Calculated properties

formula; space group; system; method; remark; result
an O vacancy with added N near the interface of amorphous Al2O3 on amorphous In3GaZn2O8; -; 6.7 Å into the amorphous In3GaZn2O8 from interface 2; r²SCAN; "one site in one model; the defect moves or rebonds away from this site; a lower structure may be missing; not checked against measurements"; "energy required to remove the N atom to a free neutral atom at fixed defect charge +2 1.36 eV; binding energy with respect to atomic N (positive = exothermic binding) at EF = EC of amorphous In3GaZn2O8 2.00 eV"
O-loss channel forming RuF⁻ in DEA to gaseous RuOF; -; -; ωB97M-V//ωB97X-D3(BJ); "not checked against measurements; a ground state's spin is unsure"; Eth (thermochemical, 0 K) 3.77 eV
rocksalt magnesia; -; substitutional germanium on the magnesium site, ground-state structure at each charge state q; DD-r2SCAN; not checked against measurements; isotropic elastic dipole in charge state 0 (positive for lattice expansion) 10.8 eV
the gas-phase dissociative ionization e⁻ + Hhfac → CF3C(O)CHC(CF2)OH + F⁺ + 2 e⁻; -; parent molecule: hexafluoroacetylacetone (enol); ωB97M-V//ωB97X-D3(BJ); -; Eth (thermochemical, 0 K) 22.25 eV
bixbyite indium sesquioxide; -; substitutional carbon on the oxygen site adjacent to substitutional fluorine on the oxygen site, ground-state structure at each charge state q; DD-r2SCAN; "its two charges lie on unlike sites or axes; not checked against measurements"; "(+1/−1) CTL above the VBM 3.00 eV; pressure derivative of the (+1/-1) level position above the valence-band maximum 11 meV/GPa; rate of change with pressure of EC − ET for the (+1/-1) level 24 meV/GPa"
free-standing Hf0.5Zr0.5O2 slab (parent phase: tetragonal P42/nmc, orientation: (110), cation layers: 6); -; indexed with a = 3.6 Å, b = 3.6 Å, c = 5.2 Å, alternating Hf/Zr layers, coverage of 2 HF per 26 Å² surface cell on each side; r2SCAN+rVV10; not checked against measurements; energy of the parent bulk crystal relative to the bulk monoclinic (P21/c) phase 94.9 meV per cation
F-transfer step from adsorbed SiF4 to the Ir(211) surface, SiF4* → SiF3* + F*; -; -; rev-vdW-DF2; not checked against measurements; reaction energy E_rxn, non-interacting separate adsorbates -0.21 eV
InGaZnO4; P2/m; interstitial F next to interstitial H, Ga and Zn ordered in rows, charge +1, spin 1/2, about C1 symmetry, nucleus: Ga with 4 O at 1.81 to 1.86 Å, 2.6 Å from the atom with the most spin; r2SCAN on HSE06 geometries; a lower, rearranged state exists; "e²qQ/h for ⁶⁹Ga 16.5 MHz; site spin magnetisation (Voronoi-cell integration) -0.006 electrons"
H diffusion into the Mo(110) surface; -; hydrogen coverage 1.8 nm⁻², from the most favorable site at most 2.15 Å beneath the surface to the most favorable one 2.15–4.3 Å beneath it, neglecting quantum tunneling; RPBE + harmonic transition-state theory on rescaled rev-vdW-DF2 geometries and vibrations; -; "lg(k/s⁻¹) at 200 °C 10.8; lg(k/s⁻¹) at 300 °C 11.2; lg(k/s⁻¹) at 400 °C 11.5"
Ge dangling bond bonded to two Si atoms and one Ge atom near the interface between SiO2 and fully relaxed Si0.75Ge0.25(001); -; z = 1.4 Å into Si0.75Ge0.25, with z = 0 at interface 1; HSE06; "one site in one model; shallow levels aren't counted"; "thermodynamically stable charge state for EF at the Si0.75Ge0.25 valence band maximum 1 e; stable charge state for the Fermi level at the Si0.75Ge0.25 conduction band minimum -1 e"
hydroxylated α-Al2O3(0001), with 15.3 bridging OH per nm²; -; "reaction O-H* + O-ZrCl3* → (O)2ZrCl2* + HCl (later ligand exchange; following O-H* + ZrCl4 → O-ZrCl3* + HCl; the grafted Zr is bonded to one O and two OH of the surface), 1.37 nm² cell"; ωB97M-V//r2SCAN+rVV10; "r2SCAN+rVV10 missed its lab check on barriers; other bonds change too"; "Ea 1.71 eV; reverse barrier from an intermediate 0.70 eV; overall activation energy, largest rise from any state to a later one, with desorption included 2.04 eV"
Gd- and Ta-codoped o-Hf0.5Zr0.5O2 (Pca2₁), Gd at 6.25% and Ta at 6.25% of the cation sublattice; -; fully relaxed Hf14Zr14Gd2Ta2O64 supercell, one special quasi-random structure; r²SCAN; "not checked against measurements; 4f levels left out"; theoretical VBM–CBM gap (counting any defect levels) 4.19 eV
C(0001) (graphite); -; one impact of a neutral 5 eV Ar atom, incident angle 45° (0° = normal), undeflected path 2.00 Å from one C and 1.01 Å from a second, both in the topmost layer, sample at 0 K, frame with the highest force on the projectile; r²SCAN; "not checked against measurements; one trajectory, not a mean"; PE vs. resting slab + distant projectile 1.92 eV
solution-phase equilibrium C6H5N3 + [Sn(H2O)5]²⁺ ⇌ [Sn(C6H5N3)(H2O)3]²⁺ + 2 H2O (solvent: water); -; ligand, in any protonation state: benzotriazole; ωB97M-V/C-PCM//B3LYP-D4 with no outer waters; the same calculation in ωB97M-V/SMD missed its lab check; log10 of the complex formation constant at 25 °C -0.6
(101) surface of α-cristobalite SiO2 with a single-silanol density of 4.9 nm⁻²; -; "C atom (in C9H22N3, which has no bond to the surface; bonded to 3 H and N; one of 2 alike) of reacted N,N'-diisopropyl-N'',N''-dimethylguanidine (turned into C9H22N3 (with H from the slab, with no bond to the surface)), at a coverage of 0.61/nm²"; HSE06 ΔSCF on r2SCAN+rVV10 geometries; "its lab check passed, but had no case like this; other products may be lower"; C 1s core ionization energy (relative to the vacuum level of the surface with no adsorbate, calibrated using one experimental peak) 291.76 eV
isolated neutral Se–Cd atom pair; -; lowest state found, positive when the dipole vector (− to +) points toward Cd; scalar-relativistic r2SCAN; -; "dipole moment at a separation of 0.3 Å -1.70 D; dipole moment at a separation of 0.35 Å -0.66 D; dipole moment at a separation of 0.4 Å -2.21 D; dipole moment at a separation of 0.45 Å -3.18 D; dipole moment at a separation of 0.5 Å -0.86 D; dipole moment at a separation of 0.6 Å 0.33 D"
gaseous Nb(O)H2; -; name: dihydridooxoniobium; ωB97X-D3(BJ); -; "vibrational wavenumber in the harmonic approximation (mode 1 out of 6, lowest first) 502 cm-1; vibrational wavenumber in the harmonic approximation (mode 2 out of 6, lowest first) 558 cm-1; vibrational wavenumber in the harmonic approximation (mode 3 out of 6, lowest first) 635 cm-1; vibrational wavenumber in the harmonic approximation (mode 4 out of 6, lowest first) 1081 cm-1; vibrational wavenumber in the harmonic approximation (mode 5 out of 6, lowest first) 1780 cm-1; vibrational wavenumber in the harmonic approximation (mode 6 out of 6, lowest first) 1812 cm-1"
amorphous InGaZnO_x (In/Ga/Zn molar ratio 2/3/1); -; "Ga atom (bonded to 4 O; 3.69 Å from the defect) at an O vacancy holding one H (charge +1; as H on metal; the missing O was bonded to 1 In and 2 Ga; nearest metals Ga at 1.8 Å, In at 2.2 Å, Ga at 2.9 Å, Ga at 3.4 Å and Ga at 3.6 Å)"; r²SCAN; "not checked against measurements; a learned potential made the glass; includes a lasting rearrangement of the glass; without the cell's charged background, about 0.2 eV higher per unit of positive charge; with the core hole its sign may differ"; "Ga 1s BE shift (initial state only) vs. mean Ga BE of the defect-free film 0.34 eV; initial-state ΔBE(Ga 1s) vs. the same atom without the defect -0.16 eV"
atomic H on H-precovered Ru(0001) (5.0 H/nm²); -; cell cross-section 1.59 nm^2; r2SCAN+rVV10//rev-vdW-DF2; "the same calculation in rev-vdW-DF2 missed its lab check on clean surfaces; the clean surface's cell may differ in width"; adsorption energy penalty vs. the clean surface (positive = weaker binding) 0.05 eV
a Ge dangling bond (backed by two Ge and one O) near the interface of Al2O3 on Ge(001); -; 0.2 Å into the Ge from interface 2, the lower (001) face of Ge against Al2O3; r²SCAN; "one site in one model; the same calculation in HSE06 failed its lab check on Si and SiC"; +1/-1 trap level above the germanium valence band edge 0.00 eV
La–Gd co-doped polar o-phase ZrO2 (Pca2_1) with La on 6.25% and Gd on 6.25% of cation sites, compensated by vacancies on 3.12% of O sites; -; σ = 0, Zr28La2Gd2O62 SQS (one configuration), monodomain, direction 1 = longest axis, direction 3 = +P defined from the fluorite structure; PBEsol; "not checked against measurements; the polar phase is strongly distorted; functionals disagree widely"; e33 0.31 C/m²
alpha-gallium(III) nitride; -; substitutional antimony on the gallium site, spin magnetic moments of 1 and 0 μB in charge states +1 and 0, respectively; DD-r2SCAN; -; "configuration-coordinate difference ΔQ between the q = +1 and q = 0 equilibrium geometries 4.11 amu^½ Å; max. atomic displacement, +1/0 0.68 angstrom"
alpha-vanadium hemicarbide; -; at the r2SCAN equilibrium geometry, lattice constants ordered a < c < b; PBEsol + Boltzmann transport with a constant mean free path; not checked against measurements; "orbital magnetoresistance with the field perpendicular to the current (three-axis average, field × mean free path = 100 T nm) 1.8 %; orbital magnetoresistance with the field perpendicular to the current (three-axis average, field × mean free path = 1000 T nm) 61 %; ordinary (orbital) longitudinal magnetoresistance averaged over three axes at a field–mean-free-path product of 100 T nm 0.86 %; ordinary (orbital) longitudinal magnetoresistance averaged over three axes at a field–mean-free-path product of 1000 T nm 22 %"
an O vacancy with added 2 F near the interface of amorphous Al2O3 on bixbyite In2O3(001); -; 7.3 Å into the bixbyite In2O3 from interface 1; r²SCAN; "one site in one model; shallow levels aren't counted"; energetically favored defect charge across the full bandgap of bixbyite In2O3 0.00 e
B in place of one Al atom in the top plane of the Al(111) surface; -; B relaxes off the site; rev-vdW-DF2; this method missed its lab check on pure metals; "E_subst for B replacing Al, with μ(B) = E(BH3, gas) − (3/2)E(H2, gas) and μ(Al) = E(solid Al) per atom 0.46 eV; segregation energy ΔE_seg referenced to a like site 4.7 Å beneath the surface (negative values favour this site) -0.21 eV"
adatom of S on the S face on free-standing monolayer MoSSe (Janus 2H); -; -; rev-vdW-DF2; -; favored charge state with the Fermi energy at the gap centre 0.00 e
amorphous In-Ga-Zn oxide (In:Ga:Zn = 3:1:2); -; "Zn atom (neighbours O at 1.98, 2.00, 2.09 and 2.33 Å; H at 1.67 Å; nearest metal Ga at 2.99 Å; 1.67 Å from the defect) at an O vacancy holding one H (charge -1; as H on metal; the missing O was bonded to 2 In, 1 Ga and 1 Zn; nearest metals Ga at 1.9 Å, Zn at 1.9 Å, In at 2.1 Å, In at 2.3 Å and In at 3.7 Å)"; HSE06 ΔSCF on r2SCAN geometries; "not checked against measurements; a learned potential made the glass; metals trap two of the electrons, and in HSE06 such forms are almost never as stable as charge +1; without the cell's charged background, about 0.2 eV higher per unit of positive charge"; Zn 2p binding energy relative to the average for zinc in the defect-free film 0.21 eV
amorphous InGaZnO_x (In/Ga/Zn molar ratio 1/3/2); -; "O atom (bonded to 1 In, 2 Ga and 1 Zn; 3.24 Å from the defect) at an O vacancy (charge 0; the missing O was bonded to 2 In and 1 Ga; nearest metals In at 1.6 Å, Ga at 1.9 Å, In at 2.0 Å, Ga at 3.2 Å and Ga at 3.2 Å)"; r²SCAN; "such values missed their lab check; a learned potential made the glass"; "¹⁷O NMR quadrupolar coupling parameter C_Q -1.58 MHz; quadrupole asymmetry parameter η 0.77"
bare NiAl(110); -; "O atom (bonded to C and Ti, and to Al of the surface; one of 3 alike) of intact adsorbed Ti(OMe)4, coverage 1.08 per nm²"; r2SCAN+rVV10; -; "interatomic distance between bonded O and C atoms 1.43 angstrom; interatomic distance between bonded O and Ti atoms 2.02 angstrom; length of the O-Al bond to the substrate 1.88 angstrom; z − z(top heavy atom of the adsorbate-free surface) 2.0 angstrom"
an intermediate of the gas-phase ligand exchange SiBr4 + AlH(CH3)2 → SiHBr3 + Al(CH3)2Br; -; singlet, with both the old and the new bonds; ωB97X-D3(BJ); -; "length of the Si–Br bond that is cleaved in the reaction 2.37 angstrom; Mayer bond order for the silicon–bromine bond that undergoes cleavage in the reaction 0.81; length of the Al–H bond that is cleaved in the reaction 1.70 angstrom; Mayer bond order for the aluminum–hydrogen bond that undergoes cleavage in the reaction 0.40; r(Si–H) for the bond made in the reaction 1.62 angstrom; MBO of the Si–H bond that forms in the reaction 0.53"
LuGe2; Cmcm, orthorhombic; (111) single crystal, in-plane transport perpendicular to [10-1], fully diffuse surface scattering (p = 0); r2SCAN + a Boltzmann size-effect model; "not checked against measurements; its bulk resistivity comes from a calculation that missed its lab check"; "295 K resistivity of a square nanowire, 5 nm × 5 nm cross-section 98.2 micro-ohm cm; 295 K resistivity of a square nanowire, 10 nm × 10 nm cross-section 70.8 micro-ohm cm; 295 K resistivity of a square nanowire, 20 nm × 20 nm cross-section 57.4 micro-ohm cm"
a-Si3N4 surface bearing 4.3 NH2 groups and 4.3 NH groups per nm²; -; "bis(acetylacetonato)dioxomolybdenum adsorbed on a full inhibitor layer of acetylacetone (enol) (bound by Hacac + NH2* → C5H7O2* + NH3; 3.4 per nm²), lateral cell area 1.16 nm², under 10 Pa of gas"; transition-state theory on r2SCAN+rVV10; "not checked against measurements; crowded by its periodic images; one patch of a glass that a learned potential made; the slab has a lower form; with estimated vibrations"; common logarithm of the fraction of sites occupied by the intact molecule at equilibrium at 250 °C, disregarding reactions -5.0